First-principles data

At the hybrid DFT (HSE06) level, Ge on P's site in zinc-blende AlP (space group F-43m) (remark: not checked against measurements) shows a luminescence band width at room temperature for capture of an electron by the defect with charge 0 of 0.38 eV. According to DD-RSH-CAM, vanadium (V, which isn't a vacancy) on Ga's site in β-Ga2O3 (space group C2/m) (on the 4i site with 6 O neighbours at a mean 2.00 Å) (remark: this method missed its lab check on levels) has a luminescence band width at room temperature for capture of an electron by the defect with charge +1 of 0.78 eV. According to DD-RSH-CAM, Sb on S's site in zinc-blende ZnS (space group F-43m) (remark: this method missed its lab check on levels) has a luminescence band width at room temperature for capture of an electron by the defect with charge 0 of 0.38 eV. According to hybrid DFT (HSE06), Be_Al in ordered Ga0.125Al0.875N (space group Cm) (ordered alloy, Wyckoff position 4b, coordinated by 4 N at an average distance of 1.89 Å) (remark: not checked against measurements) has a luminescence band width at room temperature for capture of an electron by the defect with charge 0 of 0.70 eV. According to DD-RSH-CAM, B on Zr's site in HfZrO4 (space group P21) (an ordered alloy) (remark: this method missed its lab check on levels) has a luminescence band width at room temperature for capture of an electron by the defect with charge 0 of 0.76 eV. According to hybrid DFT (HSE06), vanadium incorporated on the Mg sublattice in MgO (remark: this method missed its lab check on levels) has a luminescence band width at room temperature for capture of a hole by the defect with charge 0 of 0.77 eV. According to DD-RSH-CAM, C on F's site in alpha-AlF3 (space group R-3c) has a luminescence band width at room temperature for capture of a hole by the defect with charge 0 of 1.06 eV. According to DD-RSH-CAM, S_N in h-BN (remark: this method missed its lab check on levels) has a luminescence band width at room temperature for capture of a hole by the defect with charge 0 of 0.59 eV.